[optB88-vdW] ZrNb3Al2C2 in P3m1, (11-20) surface, 4.7 Å film: D(E) averaged from about 0.2 eV below to about 0.2 eV above EF = 0.709 states/eV per atom
[PBEsol] Y₆RuRh₅(010) surface in Cmmm, 7.2 Å thick film: D(E) averaged from about 0.2 eV below to about 0.2 eV above EF = 0.670 states/eV per atom
[r²SCAN+rVV10] Mg₆Rh₂Pd(101̄0) surface in P3̄m1, 7.8 Å thick film: D(E) averaged from about 0.2 eV below to about 0.2 eV above EF = 0.394 states/eV per atom
[HSE06] Ta2CN in P-6m2, (11-20) surface, 4.5 Å film: D(E) averaged from about 0.2 eV below to about 0.2 eV above EF = 0.497 states/eV per atom